With RPA@r2SCAN, we obtain for W<sub>2</sub>Cr<sub>3</sub>V (Amm2) a formation energy of 0.00 eV/atom. Calculations on HgCd<sub>2</sub>Se<sub>2</sub>Te (P3m1) with r2SCAN yield a formation energy of -0.54 eV/atom. With r2SCAN+rVV10, we obtain for BaSrPt (I4mm) a formation energy of -0.60 eV/atom. With GAM, we obtain for GaO (F-43m) a formation energy of -0.96 eV/atom. Calculations on Rb2SeCl6 (Fm-3m) with PET-MAD-S 1.6 (machine-learned potential) yield a formation energy of -1.35 eV/atom. Calculations on Bi<sub>7</sub>In<sub>8</sub>P (F-43m) with LDA (remark: doubtful: it includes the strain energy of another functional's geometry) yield a formation energy of 0.02 eV/atom. With HSE06, we obtain for Mo<sub>6</sub>Ta<sub>2</sub>W (P-31m) a formation energy of -0.09 eV/atom. Calculations on AlSiP (P3m1) with PET-OMat-S (machine-learned potential) yield a formation energy of -0.37 eV/atom. Calculations on ScSiSe<sub>3</sub> (R-3) with MS2 (remark: doubtful: it includes the strain energy of another functional's geometry) yield a formation energy of -1.13 eV/atom. Calculations on RuPtW (P4/nmm) with PBEsol yield a formation energy of -0.08 eV/atom. With r2SCAN, we obtain for Zn<sub>2</sub>CdMgSe<sub>3</sub>S (Cm) a formation energy of -1.00 eV/atom. Calculations on AgCuO2 (Pmmm) with WC yield a formation energy of -0.38 eV/atom. With RPA@r2SCAN, we obtain for NiGe (P2<sub>1</sub>3) a formation energy of -0.08 eV/atom. With PET-OMat-S+D3(BJ) (machine-learned potential), we obtain for RbAgSe (P63/mmc) a formation energy of -0.66 eV/atom. Calculations on Ta4CuIrAl4 (Amm2) with PET-OMat-S (machine-learned potential) yield a formation energy of -0.31 eV/atom. With SCAN, we obtain for Al<sub>5</sub>As<sub>3</sub>O<sub>3</sub> (Pmm2) a formation energy of -1.56 eV/atom.